First-principles data

RPBE on rescaled r2SCAN geometries gives an unsupported nanowire of diameter 0.56 nm with its axis along [111], made of silver [Fm3̄m, #225] (10 atoms per repeat) (remark: not checked against measurements; partly reconstructed from the ideal cut) a per-atom excess energy E_exc vs. bulk (0 K) of 0.549 eV per atom and a (E − E_bulk)/A at 0 K (A the nominal surface area) of 0.67 J/m^2.
PBEsol on rescaled r2SCAN geometries gives an unsupported nanowire of diameter 1.16 nm with its axis along [101̄0], made of osmium [P6₃/mmc, #194] (36 atoms per repeat) (remark: not checked against measurements) a per-atom excess energy E_exc vs. bulk (0 K) of 1.276 eV per atom and a (E − E_bulk)/A at 0 K (A the nominal surface area) of 4.27 J/m^2.
PBEsol on rescaled r2SCAN geometries predicts that an unsupported nanowire of diameter 1.58 nm with its axis along [21̄1̄0], made of molybdenum phosphide [P6̄m2, #187] (44 atoms per repeat, as Mo22P22) (remark: not checked against measurements) has a per-atom excess energy E_exc vs. bulk (0 K) of 0.599 eV per atom and a (E − E_bulk)/A at 0 K (A the nominal surface area) of 2.67 J/m^2.
RPBE on rescaled r2SCAN geometries predicts that an unsupported nanowire of diameter 0.85 nm with its axis along [111], made of copper [Fm3̄m, #225] (31 atoms per repeat) (remark: not checked against measurements) has a per-atom excess energy E_exc vs. bulk (0 K) of 0.492 eV per atom and a (E − E_bulk)/A at 0 K (A the nominal surface area) of 1.40 J/m^2.